{"formula": "a-SiO₂ (4.1 OH/nm²)", "case": "band of the symmetric C-H stretch of CH3 bonded to N (2 modes per cell) at the reacting site before the step O-H* + (O)2Hf(C5H5)(NMe2)* → (O)3Hf(C5H5)* + HNMe2 (earlier: HfCp(NMe2)3 binds at O-H and loses NMe2 as HNMe2, then the grafted group loses NMe2 as HNMe2 to another O-H), 1.5 nm² cell", "xc": "PBEsol", "remark": "such values missed their lab check in r2SCAN+rVV10; one small patch, and a learned potential made the glass", "harmonic wavenumber (intensity-weighted mean) [cm-1]": 2886}